{"compound": "CsHgBrICl", "space_group": "P21/m", "method": "DFT-PBEsol", "remark": "doubtful: the cell and its end members may not have kept one structure", "energy of mixing from CsHgBrI2 and CsHgBrCl2 in the P21/m structure [meV/atom]": -4.650}
{"compound": "galena (PbS)", "space_group": "#225", "system": "Ir on the Pb site (IrPb), dopant: Ir, 25%", "method": "SCAN+rVV10", "calculated gap between filled and empty levels [eV]": 0.000}
{"compound": "ZrSn2S5Se", "space_group": "#8", "method": "rVV10", "lowest optical phonon at the zone centre (negative if imaginary) [cm⁻¹]": 38.22}
{"compound": "Mo3Te2Se4", "space_group": "#8", "method": "r²SCAN+D3(BJ)", "calculated band gap [eV]": 0.89}
{"compound": "Sc2Cr2CSi2", "space_group": "#12", "method": "DFT (r2SCAN)", "formation energy [eV per atom]": -0.57}
{"compound": "La4Ni3Sb8", "space_group": "#42", "system": "Pb on the Sb site (PbSb) (site 3 of 3), 1/16 substitution", "method": "hybrid DFT (HSE06)", "substitution energy [eV]": 1.13}
{"compound": "Na2PbGeSe4", "space_group": "#8", "system": "neutral Pb on the Se site (PbSe) (site 2 of 3), 32-atom supercell", "method": "hybrid DFT (HSE06)", "calculated widest gap near the Fermi level [eV]": 0.888, "calculated gap between filled and empty levels [eV]": 0.888}
{"compound": "BaSrZn2", "space_group": "P4/mmm", "system": "neutral Sr-on-Ba antisite, 32-atom cell", "method": "r²SCAN+D4+SOC", "density of states within about 0.4 eV of the Fermi level [states/eV per atom]": 0.739}
{"compound": "Bi2InSb3Te9", "space_group": "P3m1", "system": "neutral Sb interstitial, 45-atom cell, from the pure elements", "method": "HSE06+D3(BJ)", "remark": "doubtful: it includes the strain energy of another functional's geometry", "formation energy [eV]": 1.08}
{"compound": "ordered Ta0.5Nb1.5TiC3", "space_group": "#12", "system": "(110) surface, d_slab = 8.9 Å", "method": "HLE17", "work function [eV]": 4.37}
{"compound": "Au4Ag2Li3", "space_group": "#12", "method": "DFT-PBEsol", "volume [Å³ per atom]": 15.8}
{"compound": "L12 VPt3", "system": "(311) surface, d_slab = 5.8 Å", "method": "PET-OMat-S (machine-learned potential)", "surface energy [J/m²]": 2.01}
{"compound": "Ag6ZnGa", "space_group": "#123", "system": "neutral interstitial Zn (Zn_i), 32-atom supercell", "method": "SOGGA", "density of states within about 0.4 eV of the Fermi level [states/eV per atom]": 0.285}
{"compound": "σ-Ni2P2O7", "space_group": "#14", "method": "r²SCAN+rVV10", "remark": "not the ground state", "magnetic moment [μB per atom]": 0.36}
{"compound": "HfTiMoCu", "space_group": "#99", "method": "DFT-PBEsol", "bulk modulus [GPa]": 152}
{"compound": "Ba2PtPd", "space_group": "#11", "system": "(010) surface, d_slab = 9.2 Å", "method": "DFT (r2SCAN)", "work function [eV]": 2.76}